{"formula": "amorphous In-Ga-Zn oxide (In:Ga:Zn = 1:1:4)", "case": "O atom (bonded to 4 Zn; 2.80 Å from the defect) at an O vacancy holding one H (charge +1; as H on metal; the missing O was bonded to 1 In, 1 Ga and 2 Zn; nearest metals Ga at 1.8 Å, Zn at 2.0 Å, In at 2.5 Å, Zn at 2.6 Å and Ga at 3.2 Å)", "xc": "r2SCAN", "remark": "such values missed their lab check; a learned potential made the glass", "quadrupole coupling C_Q of ¹⁷O [MHz]": 3.03, "field-gradient asymmetry η": 0.45}
{"formula": "hexagonal HfB2", "sg": "No. 191", "case": "point defect Pt_Hf, chemical-potential range limited by precipitation of the pure elements or by vacancies forming spontaneously, without other compounds as competing phases", "xc": "r2SCAN", "remark": "not checked against measurements; may not be converged with the cell's size", "solution energy (Hf-rich, Pt from bulk Pt) [eV]": 5.77, "solution energy (B-rich, Pt from bulk Pt) [eV]": 2.56}
{"formula": "N on C's site with added H near the interface of nitrided SiO2 on the polar faces of 4H-SiC", "case": "d = 1.4 Å into 4H-SiC, interface 1, 4H-SiC (0001) (Si face)/nitrided SiO2", "xc": "TASK", "remark": "one site in one model; the same calculation in HSE06 missed its lab check", "transition level above valence band of 4H-SiC (0/-1) [eV]": 2.94}
{"formula": "one adsorbed F atom on an Pt(100) substrate", "xc": "r²SCAN+rVV10", "distance to the nearest Pt atom (at its lowest site) [Å]": 2.11, "height above the clean surface's outermost atom (at its lowest site) [Å]": 1.54, "Bader charge (at its lowest site) [e]": -0.59, "magnitude of its Hirshfeld spin moment (at its lowest site) [μB]": 0.00}
{"formula": "ZrHfO4", "sg": "No. 7", "case": "Sc_Hf-V_O, atomically ordered alloy, global-minimum geometry for each charge state q", "xc": "HSE06", "remark": "not checked against measurements", "change in formation energy at a hydrostatic volume change of -1.5% (charge +1, Fermi level at the valence band top) [meV]": 3, "change in formation energy at a hydrostatic volume change of +1.5% (charge +1, Fermi level at the valence band top) [meV]": -14, "change in formation energy at -2% biaxial strain in the (001) plane (charge +1, Fermi level at the valence band top) [meV]": -119, "change in formation energy at +2% biaxial strain in the (001) plane (charge +1, Fermi level at the valence band top) [meV]": 31, "change in formation energy at -1% strain under uniaxial stress along [100] (charge +1, Fermi level at the valence band top) [meV]": -14, "change in formation energy at +1% strain under uniaxial stress along [100] (charge +1, Fermi level at the valence band top) [meV]": 5}
{"formula": "Ge(110):H (1 ML H on the top Ge atoms) after adsorption of 0.7 O per nm²", "case": "removal of one surface atom as Ge(g), surface area of 1.36 nm² per cell", "xc": "r²SCAN+rVV10", "remark": "not checked against measurements; an upper bound", "removal energy (at the easiest site found, with any ligands taken from the surface) [eV]": 6.30}
{"formula": "bare Pd(111)", "case": "surface Pd atom (bonded to 9 Pd, and to As of the adsorbate; level with the adsorbate-free surface's top heavy atom; one of 2 alike) beside reacted AsH3 (split into As (on Pd) and 3 × H (on Pd)), coverage 0.95 per nm²", "xc": "PBEsol ΔSCF on r²SCAN+rVV10 geometries", "remark": "its lab check passed, but had no case like this; other products may be lower", "core-level Pd 3d5/2 binding energy (from the Fermi level, calibrated to one measured line) [eV]": 335.70, "core-level Pd 3d5/2 binding-energy shift (relative to the substrate's own line) [eV]": 0.62}
{"formula": "monoclinic ZrO2", "sg": "No. 14", "case": "Nb_Zr-V_O, charge +2, spin 1/2, on the O site with 3 Zr at a mean 2.09 Å, about C1 symmetry, nucleus: Zr with 7 O at 2.05 to 2.28 Å, 3.4 Å from the atom with the most spin", "xc": "PBEsol on HSE06 geometries", "remark": "hardly checked against measurements for such a metal; the isotropic part is numerically unsure by about 3 MHz; the isotropic part lacks core polarization", "isotropic ⁹¹Zr hyperfine coupling a [MHz]": -14.8}
{"formula": "LiF(100)", "case": "ligand transfer F* + Si(CH3)3(OCH3) → OCH3* + SiF(CH3)3, which hands OCH3 to a top Li atom (originally bonded to 5 F), 1.18 nm² cell", "xc": "rev-vdW-DF2//r²SCAN+rVV10", "remark": "r2SCAN+rVV10 missed its lab check on barriers; a lower path may exist; a surface atom is also pulled from its site", "activation barrier (from the adsorbed state) [eV]": 2.14, "transition-state energy (relative to the separated reactants) [eV]": 1.70, "reverse barrier (from the adsorbed products) [eV]": 0.22}
{"formula": "siloxane-terminated bare α-quartz SiO2(0001)", "case": "one impact of a neutral 25 eV Ne atom, incident along the normal, aimed at a point 0.1 Å from the highest Si atom, on a line that passes 1.57 Å from O at the top and 1.51 Å from O 0.1 Å below the top, slab at 0 K", "xc": "r²SCAN molecular dynamics", "remark": "not checked against measurements; one trajectory, not a mean", "number of the slab's bonds left broken": 0.00}
{"formula": "the reaction CH3CH(CH3)OH* → CH3C(CH3)OH* + H* on Rh(111) precovered with 2.5 Me-amd per nm²", "case": "1.57 nm² cell, Me-amd: N,N'-dimethylacetamidinate", "xc": "rev-vdW-DF2", "C-H distance in the transition state (breaking bond) [Å]": 1.59, "magnitude of the transition state's imaginary frequency (rigid slab) [cm-1]": 882, "net Bader charge on the adsorbate in the transition state [e]": -0.09, "zero-point correction to the forward barrier [eV]": -0.18}
{"formula": "cubic TaC", "sg": "No. 225", "case": "bound S–vacancy pair, with the vacancy on the Ta site,, S at Ta vacancy, 5 Ta and 6 C neighbours, host C displaced off lattice sites, vacancy formation included, S from H2S releasing H2, elemental Ta reference", "xc": "r2SCAN", "remark": "not checked against measurements", "solution energy (without zero-point energy) [eV]": 6.43, "solution energy (with zero-point energy) [eV]": 6.36}